DFT results

At the RPA@r²SCAN level, Mn3ReAl2 (space group Amm2) shows a mixing energy relative to Mn2Al and Re2Al in the I4/mmm structure of 7.779 meV atom⁻¹.